Computed values

Compound; Case; Method; Remark; Result
Si(100)-(2×1), with one Cl on each dimer atom, after replacing 6.8 Cl per nm² by F; reaction Cl(surface) + HF(g) → F(surface) + HCl(g), 1.18 nm² cell; rev-vdW-DF2//r2SCAN+rVV10; r2SCAN+rVV10 missed its lab check on metals; "cumulative average reaction energy up to this coverage, starting from zero -0.13 eV; incremental reaction energy, averaged from 5.1 per nm² up to this coverage -0.12 eV"
initially unpassivated aluminum (100) surface with hydrogen adsorbed to an areal density of 6.3 atoms/nm²; reaction H(g) → H(surface), lateral cell area of 1.27 nm²; rev-vdW-DF2//r2SCAN+rVV10; r2SCAN+rVV10 missed its lab check; cumulative average reaction energy up to this coverage, starting from zero -2.40 eV
initially unpassivated molybdenum (110) surface with bromine adsorbed to an areal density of 1.2 atoms/nm²; reaction HBr(g) → Br(surface) + 1/2 H2(g), lateral cell area of 0.84 nm²; RPBE//r2SCAN+rVV10; r2SCAN+rVV10 missed its lab check; cumulative average reaction energy up to this coverage, starting from zero -1.86 eV
initially unpassivated copper (111) surface with sulfur adsorbed to an areal density of 4.6 atoms/nm²; reaction S(g) → S(surface), lateral cell area of 0.66 nm²; rev-vdW-DF2//r2SCAN+rVV10; r2SCAN+rVV10 missed its lab check; cumulative average reaction energy up to this coverage, starting from zero -4.44 eV
hydroxylated β-Ga2O3(010), with 5.8 terminal OH and 5.8 bridging OH per nm², after replacing 2.9 OH per nm² by F; reaction OH(surface) + 1/2 F2(g) → F(surface) + 1/2 O2(g) + 1/2 H2(g), 1.37 nm² cell; HSE06//r2SCAN+rVV10; not checked against measurements; cumulative average reaction energy up to this coverage, starting from zero -0.73 eV
HCl/AlN(10-10) (2.2 molecules nm⁻² adsorbed on the clean surface); reaction HCl(g) → HCl(surface, split or whole), lateral cell area of 0.93 nm²; (RPA+rSE)@PBEsol//r2SCAN+rVV10; not checked against measurements; cumulative average reaction energy up to this coverage, starting from zero -3.50 eV
initially bare α-Al2O3(0001), after replacing 5.1 O per nm² by 2 F each; reaction O(surface) + 2 HF(g) → 2 F(surface) + H2O(g), 1.37 nm² cell; r2SCAN+rVV10; not checked against measurements; "cumulative average reaction energy up to this coverage, starting from zero -2.65 eV; incremental reaction energy, averaged from 2.9 per nm² up to this coverage -2.24 eV"
amorphous HfO2 with an initial OH density of 6.7 × 10¹⁴ cm⁻², after adsorbing 6.7 × 10¹⁴ HCl cm⁻²; reaction HCl(g) → HCl(surface, split or whole), lateral cell area of 1.20 nm²; r2SCAN+rVV10; "not checked against measurements; a rebuilt layer, which a real surface needn't reach; one patch of a glass that a learned potential made"; "cumulative average reaction energy up to this coverage, starting from zero -1.12 eV; incremental reaction energy, averaged from 5.0 per nm² up to this coverage -0.58 eV"
rearranged clean β-Si3N4(0001) following N → 3 F substitution at 4.0 sites/nm²; reaction N(surface) + 3 HF(g) → 3 F(surface) + NH3(g), lateral cell area of 1.50 nm²; r2SCAN+rVV10; "not checked against measurements; a rebuilt layer, which a real surface needn't reach; its edge-sharing tetrahedra may be unusually reactive"; "cumulative average reaction energy up to this coverage, starting from zero -6.79 eV; incremental reaction energy, averaged from 2.7 per nm² up to this coverage -5.10 eV"
restructured surface of fluorine-containing amorphous SiO2 following uptake of 5.5 HF per nm²; reaction HF(g) → HF(surface, split or whole), lateral cell area of 1.45 nm²; HSE06//r2SCAN+rVV10; "not checked against measurements; a rebuilt layer, which a real surface needn't reach; one patch of a glass that a learned potential made"; "cumulative average reaction energy up to this coverage, starting from zero -0.62 eV; incremental reaction energy, averaged from 4.1 per nm² up to this coverage -0.72 eV"
Ru(0001)-(2×2)-O (0.25 ML, hcp sites) after adsorption of 4.0 Cl/nm²; reaction Cl(g) → Cl(surface), lateral cell area of 1.01 nm²; RPBE//r2SCAN+rVV10; "r2SCAN+rVV10 missed its lab check; a rebuilt layer, which a real surface needn't reach"; cumulative average reaction energy up to this coverage, starting from zero -2.85 eV
(101)-oriented anatase-phase TiO2 with HBr adsorbed on its previously bare surface at an areal density of 7.8 nm⁻²; reaction HBr(g) → HBr(surface, split or whole), lateral cell area of 1.16 nm²; HSE06//r2SCAN+rVV10; "not checked against measurements; a rebuilt layer, which a real surface needn't reach"; "cumulative average reaction energy up to this coverage, starting from zero -0.67 eV; incremental reaction energy, averaged from 5.2 per nm² up to this coverage -0.02 eV"
4H-SiC(0001), with one H on each top Si atom, after adsorbing 3.1 HF per nm²; reaction HF(g) → HF(surface, split or whole), lateral cell area of 0.98 nm²; RPBE//r2SCAN+rVV10; "r2SCAN+rVV10 missed its lab check on metals; a rebuilt layer, which a real surface needn't reach; on the hexagonally stacked one of this polytype's two terraces"; "cumulative average reaction energy up to this coverage, starting from zero -0.68 eV; incremental reaction energy, averaged from 2.0 per nm² up to this coverage -0.88 eV"
monolayer MoS2 with 11.5 S per nm² replaced by Cl; reaction S(surface) + 1/2 Cl2(g) → Cl(surface) + 1/2 S2(g), lateral cell area of 1.40 nm²; r2SCAN+rVV10; not checked against measurements; cumulative average reaction energy up to this coverage, starting from zero 0.90 eV
initially unpassivated tungsten (110) surface with hydrogen adsorbed to an areal density of 28.3 atoms/nm²; reaction 1/2 H2(g) → H(surface), lateral cell area of 0.85 nm²; r2SCAN+rVV10; this method missed its lab check; "cumulative average reaction energy up to this coverage, starting from zero -0.42 eV; incremental reaction energy, averaged from 21.2 per nm² up to this coverage 0.16 eV"
initially bare bixbyite In2O3(111), after replacing 6.8 O per nm² by S; reaction O(surface) + H2S(g) → S(surface) + H2O(g), lateral cell area of 1.78 nm²; (RPA+rSE)@PBEsol//r2SCAN+rVV10; not checked against measurements; cumulative average reaction energy up to this coverage, starting from zero -0.55 eV
germanium (100) surface, initially bare with p(2×2) buckled dimers, with 7.8 × 10¹⁴ Br atoms/cm² adsorbed; reaction Br(g) → Br(surface), lateral cell area of 1.28 nm²; r2SCAN+rVV10; "this method missed its lab check on metals; a rebuilt layer, which a real surface needn't reach"; cumulative average reaction energy up to this coverage, starting from zero -2.86 eV
Si0.5Ge0.5(100)-(2×1), with one Cl on each dimer atom, after replacing 1.6 Cl per nm² by F; reaction Cl(surface) + HF(g) → F(surface) + HCl(g), lateral cell area of 1.23 nm²; RPBE//r2SCAN+rVV10; "r2SCAN+rVV10 missed its lab check on metals; one random arrangement of the alloy"; "cumulative average reaction energy up to this coverage, starting from zero -0.25 eV; incremental reaction energy, averaged from 0.8 per nm² up to this coverage -0.24 eV"